{"formula": "B on Si's site near the interface of pseudomorphic Si0.75Ge0.25 on Si(001)", "case": "7.6 Å into the Si0.75Ge0.25 from interface 1", "xc": "TASK", "remark": "one site in one model; shallow levels aren't counted", "thermodynamically stable charge state for all Fermi levels in the Si0.75Ge0.25 gap [e]": -1}
{"formula": "O interstitial near the interface of SiO2 and Si0.75Ge0.25(001) strained to Si", "case": "1.2 Å into the Si0.75Ge0.25 from interface 2, bonded to 2 Si at charge 0", "xc": "TASK", "remark": "one site in one model; shallow levels aren't counted", "thermodynamically stable charge state for all Fermi levels in the Si0.75Ge0.25 gap [e]": 0.00}